Simulation summary

We ran r2SCAN meta-GGA on Ca2TaNbO4F2 in Pbcm and found that its density is 5.98 g/cm³, its energy above competing phases is 16 meV/atom and its cohesive energy is 6.48 eV/atom.
When InSnGeAs in Pmn21 is calculated with HSE06 hybrid DFT, the calculated least direct gap is 0.13 eV.